Simulation summary

lautite (CuAsS) (Pnma)
functional: DFT (r2SCAN)
mean net atomic charge of Cu from Bader analysis: 0.48 e
mean net atomic charge of As from Bader analysis: 0.24 e
mean net atomic charge of S from Bader analysis: -0.73 e

orthorhombic CoPd2 (Immm)
functional: DFT (r2SCAN)
average interband dielectric loss factor ε″ over the 800–2500 nm band: 34

hexagonal Ba7Ca2 (P-62m)
functional: DFT (r2SCAN)
number of 5p electrons per barium atom in filled states: 6.0
barium 5p band centre (filled states only, Fermi level at zero): -14.69 eV

cubic Fe6NiGaN2 (Fm-3m)
functional: DFT (r2SCAN)
magnetization M: 1.54 Bohr magnetons per atom